Ti2SSe3 (No. 156) by PBE+D3(BJ) => electronic DOS in a window of about ±0.2 eV centered on the Fermi energy 0.293 states/eV per atom
3C-SiC, +0.5% biaxial strain in the (001) plane by DFT-LDA => computed band gap 1.2 eV; vs expt.: unstrained SiC (3C, F-43m): band gap 2.36 eV (approximate)
Ge3Si5 (No. 38), -0.8% uniaxial strain along [010] by SevenNet-l3i5 (machine-learned potential) => average volume per atom 21 Å3/atom
HgZnSSe (No. 160), -2.4% uniaxial strain along [0001] by GGA-PBEsol (remark: without LO-TO splitting) => highest optical phonon frequency at Γ 275 1/cm
K2AgVSe4 (Fddd), -1% biaxial strain in the (001) plane by GLLB-SC => computed minimum direct energy gap 1.808 eV
Ga2NP (P3m1), +0.75% uniaxial strain along [11-20] by PET-OMat-S (machine-learned potential) => strain energy Es 0.419 meV per atom, uniaxial stress σ (positive in tension) 1.107 GPa
Li2Pd2PtSN8 (No. 12), +0.75% shear strain between [010] and [001] by r²SCAN => electronic DOS in a window of about ±0.4 eV centered on the Fermi energy 0.545 states/eV per atom
NaCsClI (No. 123) by r²SCAN => computed band gap 4.0 eV
SnSi2O6 (No. 5), -1.6% biaxial strain in the (001) plane by GGA-PBEsol => average volume per atom 14 Å3/atom
InGaAl4N6 (No. 156), +0.8% biaxial strain in the (11-20) plane by MACE-MPA-0+D3(BJ) (machine-learned potential) => strain energy Es 1.506 meV per atom, average of the two in-plane principal stresses (tension taken as positive) 2.678 GPa
MgSnN2 (No. 187) by MACE-MPA-0 (machine-learned potential) => bulk modulus K 125 GPa
TiGe2TaO6 (No. 225) by GGA-PBE => average volume per atom 12 Å3/atom